First-principles data

Zr2O3Te (P4/nmm) was studied in r2SCAN+rVV10, where its ΔHf equals -3.1 eV/atom.

Within r²SCAN, Co3SeS5 (P21) is found to have a ΔHf of -0.4 eV/atom.